First-principles data

the aqueous conversion of [Zr(HPO4)(OH)(H2O)4]⁺ (pentagonal bipyramidal, singlet, ligand bound by 2 phosphoryl O, protonated at phosphoryl O) to [Zr(H2PO4)(OH)2(H2O)3]⁺ (octahedral, singlet, ligand bound by 1 phosphoryl O, protonated at phosphoryl O ×2), balanced by liquid water; ligand, in any protonation state: phosphate by ωB97M-V/SMD//B3LYP-D4 with no outer waters (remark: not checked against measurements) => standard Gibbs energy change at 25 °C 13.2 kJ/mol
2H-tungsten diselenide, nitrogen–nitrogen defect pair (N$_{\mathrm{Se}}$–N$_{\mathrm{Se}}$), 2H polytype, at the measured lattice, charge 0, Cs symmetry, local vibrational mode: the 6th highest of 8 by r2SCAN meta-GGA => harmonic wavenumber 535 cm-1, harmonic wavenumber (¹⁵N in place of ¹⁴N at both of the defect's N) 518 cm-1